a-InGaZnO4 (low density, 5.24 g/cc), In atom (bonded to 4 O; 3.17 Å from the defect) at an O vacancy holding one H (charge -1; as H on metal; the missing O was bonded to 1 In, 2 Ga and 1 Zn; nearest metals Zn at 1.6 Å, In at 2.0 Å, Ga at 2.3 Å, In at 3.2 Å and Ga at 3.4 Å) by HSE06 on r²SCAN geometries (remark: such values missed their lab check, which had only other elements; a learned potential made the glass; it may ionize in a larger cell; metals trap two of the electrons, and in HSE06 such forms are almost never as stable as charge +1) => nuclear quadrupole interaction constant C_Q(¹¹⁵In) 259 MHz
hexafluoroacetylacetone (enol) adsorbed on α-cristobalite SiO2(101) with 2.4 OSiMe3 and 2.4 OH per nm², coverage 0.61 per nm², reacted: C6H5O2F6 (with CH3 from the surface, on Si), 1 O-H bond opened and 1 O-H bond formed by RPBE-D3//r²SCAN+rVV10 (remark: not checked against measurements; one of several forms of this termination; other products may be lower) => E_ads for reactive adsorption from the gas phase (negative if exothermic) -1.14 eV